Calculated properties

Within a collision-limit estimate on PBE0-D3(BJ), the gas-phase reaction ZrCl4(NH2Me) → ZrCl4 + MeNH2 (remark: not checked against measurements) is found to have an upper-limit estimate of log10(k_∞ / s⁻¹) at T = 200 °C of 6.4, an upper-limit estimate of log10(k_∞ / s⁻¹) at T = 300 °C of 8.4 and an upper-limit estimate of log10(k_∞ / s⁻¹) at T = 400 °C of 9.7. The reaction Ru(PhEt)(Et-chd) → Ru(PhEt)* + Et-chd (Ru(PhEt)(Et-chd) = (1-ethyl-1,4-cyclohexadiene)(ethylbenzene)ruthenium) at a full inhibitor layer of butylphosphonic acid (bound by BuPO3H2 + OH* → PC4H10O3* + H2O; 3.4 per nm²) on a-SiO2 (4.1 OH/nm²) (1.45 nm² surface unit cell, gas-phase pressure of 10 Pa) was studied in transition-state theory on rev-vdW-DF2//r²SCAN+rVV10 (remark: not checked against measurements; a spectator ligand has slipped on or left its metal; from a constrained structure, not a true saddle; one patch of a glass that a learned potential made; the constraint may raise the top; the slab has a lower form; the true top may be higher; with estimated vibrations), where its log10 of the net rate per site in s⁻¹ at 150 °C, for this reaction in the absence of competing ones equals -48.1, its log10 of the net rate per site in s⁻¹ at 250 °C, for this reaction in the absence of competing ones equals -39.3 and its log10 of the net rate per site in s⁻¹ at 350 °C, for this reaction in the absence of competing ones equals -33.3. surface decomposition of CH2NH* to CHNH* + H* on the Al termination of Al3Ta(110) was studied in r²SCAN+rVV10//rev-vdW-DF2 (remark: the same calculation in rev-vdW-DF2 missed its lab check), where its forward barrier E_a,fwd, referenced to the adsorbed reactant equals 1.09 eV and its E_TS − E(gas-phase reactant) equals -0.58 eV. Within r²SCAN, cubic CaCu4In [F-43m] (crystal structure from r2SCAN) is found to have an average Fermi velocity of 6.27 ×10⁵ m/s.